Ga4BAs3Sb2 (R3m); MACE-MPA-0 (machine-learned potential) (remark: without LO-TO splitting); highest optical phonon frequency at Γ 449 cm-1
HgAsP (R3m); MACE-MPA-0 (machine-learned potential) (remark: without LO-TO splitting); highest optical phonon frequency at Γ 331 cm-1
Hf3RhS6 (R-3); DFT-PBEsol (remark: without LO-TO splitting); highest optical phonon frequency at Γ 370 cm-1
SrMgAg5 (I-4m2); DFT-PBEsol (remark: without LO-TO splitting); highest optical phonon frequency at Γ 270 cm-1
Zr6CuAs2 (P-62m); DFT-PBEsol (remark: without LO-TO splitting); highest optical phonon frequency at Γ 243 cm-1
Au2CuSn3 (C2/m); DFT-PBEsol (remark: without LO-TO splitting); highest optical phonon frequency at Γ 208 cm-1
CrSbSe (P213); DFT-PBEsol (remark: without LO-TO splitting); highest optical phonon frequency at Γ 252 cm-1
SrCuZnGe2 (P4/nmm); DFT-PBEsol (remark: without LO-TO splitting); highest optical phonon frequency at Γ 216 cm-1